CHf2P (P6_3/mmc, no. 194) by r²SCAN → mean Bader charge (Hf) 1.91 e, mean Bader charge (C) -2.19 e, mean Bader charge (P) -1.62 e
AuSrTbTe3 (Cmcm, no. 63) by r²SCAN+rVV10 → mean Bader charge (Sr) 1.49 e, mean Bader charge (Tb) 1.77 e, mean Bader charge (Au) -0.46 e, mean Bader charge (Te) -0.94 e